First-principles data

1. WSnNa6O8 (space group P2, monoclinic), biaxially strained by +2.4% in the (001) plane: DFT (PBEsol) volume 12.8 A^3/atom
2. YLaO3 (space group P-3m1, trigonal), biaxially strained by -3% in the (0001) plane: PET-OMat-S (machine-learned potential) ΔE vs. the undeformed cell 21.99 meV per atom, mean in-plane normal stress in the tension-positive convention -7.840 GPa
3. CoFe7 (space group Pmmm, orthorhombic): EAM (force field) (remark: without LO-TO splitting) highest optical phonon frequency at Γ 274 1/cm
4. Hf2Si2SeS (space group P4mm), +1.5% uniaxial strain along [001]: rev-vdW-DF2 volume 17.4 A^3/atom
5. PbCdO2, two-dimensional structure, under an in-plane biaxial strain of -2%: MS2 (remark: doubtful) E_vac − E_CBM 2.59 eV
6. InGaAlN3 (space group P3m1): DFT (PBEsol) formation energy from the elements -0.59 eV atom⁻¹
7. HgCs2O2 (space group I4/mmm, tetragonal), biaxially strained by +2% in the (001) plane: PBE0@PBE calculated smallest direct gap 4.346 eV
8. Ba2ZrTiO6 (space group P4/mmm), +1.6% uniaxial strain along [001]: rigid-ion Morse (force field) ΔE vs. the undeformed cell 2.611 meV per atom, uniaxial stress (+ tensile, − compressive) 3.701 GPa